optPBE-vdW run on SeTe in C2/m, ε_biax = -1% in the (001) plane finished: volume per atom = 31.8 A^3/atom